SrSnTi2O6 [Amm2] / revPBE / energy of formation: -2.66 eV/atom
Nb4VN5 [I4/m] / SevenNet-l3i5 (machine-learned potential) / elastic constant C44: 46.48 GPa / Poisson's ratio (Hill average): 0.376 / longitudinal speed of sound in a polycrystal: 7.182 km/s / transverse speed of sound in a polycrystal: 3.199 km/s / elastic Debye temperature: 489.6 K
La2ScTi [Pmm2] / LDA / volume: 25.0 Å³/atom
SiHfSe4 [Cmmm] / PBEsol (remark: doubtful: it includes the strain energy of another functional's geometry) / energy of formation: -0.63 eV/atom
MnFe5Ni6 [P4/mmm] / MACE-MPA-0 (machine-learned potential) / shear modulus (Hill average): 84.24 GPa / Young's modulus (Hill average): 215.2 GPa / elastic constant C11: 280.4 GPa / elastic constant C12: 56.65 GPa / elastic constant C13: 125.5 GPa / elastic constant C33: 290.5 GPa
AuYTe2 [R3m] / PET-OMat-S (machine-learned potential) / volume: 37.7 Å³/atom
CdHgZnSe3 [Cm] / PET-OMAD-S (machine-learned potential) / energy of formation: -0.47 eV/atom
LaTiAl2O6 [Imm2] / r2SCAN / largest spin moment on one atom: 0.907 μB
ZrMoSi4 [P2], (010) in-plane biaxial strain of +1.6% / r2SCAN / density of states within about 0.4 eV of the Fermi level: 0.260 states/eV per atom / energy relative to the unstrained cell: 8.365 meV/atom / mean in-plane stress, positive in tension: 5.466 GPa
ordered NbS0.5Se1.5 [P3m1] / GFN1-xTB (tight binding) / lowest optical phonon at the zone centre (negative if imaginary): -37.94 cm⁻¹
ordered Ge0.25Si0.75 [Cm], uniaxial strain ∥ [100]: -0.5% / PBEsol / lattice constant a: 20.08 Å / lattice constant b: 3.898 Å / lattice constant c: 6.727 Å / density: 3.145 g/cm³ / mean distance to the nearest neighbour: 2.359 Å / shortest distance from Si to its first shell of neighbours: 2.342 Å
Co2WCrO8 [P2] / PBE / volume: 9.6 Å³/atom